MnP-type iridium monosilicide, (001) in-plane biaxial strain of +1.5% by TM => electronic density of states near the Fermi level (within about 0.2 eV) 0.421 states/eV per atom, energy difference ΔE with respect to the unstrained lattice 6.434 meV/atom, mean in-plane stress (negative in compression) 5.066 GPa
L12 TiRh3, +1.8% shear, axes [110] and [001] by LDA => electronic density of states near the Fermi level (within about 0.2 eV) 0.900 states/eV per atom, avg. Fermi velocity vF 4.144 10⁵ m/s, energy difference ΔE with respect to the unstrained lattice 2.753 meV/atom, shear stress τ 3.671 GPa
Pb3BiO6 [R-3] by PBEsol => enthalpy of formation -1.05 eV per atom
Fe3CoPtNi7 [Pmmm], (001) in-plane biaxial strain of -1% by PBEsol => electronic density of states near the Fermi level (within about 0.4 eV) 0.850 states/eV per atom, spin polarization near EF -55.34 %, maximum local spin moment 2.882 Bohr magnetons, energy difference ΔE with respect to the unstrained lattice 2.102 meV/atom, mean in-plane stress (negative in compression) -3.107 GPa
NpOs2Si2 [I4/mmm] by LDA => computed E_gap 0.00 eV
tetragonal barium tungstate, (100) in-plane biaxial strain of +1% by PBEsol => computed Eg (direct) 4.693 eV
HfPtSe2Te2 [P3m1] by LDA (remark: doubtful: it includes the strain energy of another functional's geometry) => enthalpy of formation -0.70 eV per atom
Ti5Co4Ag [P4/mmm], under uniaxial strain of +1.5% in the [110] direction, other dimensions fixed by PBEsol (remark: doubtful) => spin polarization near EF 12.75 %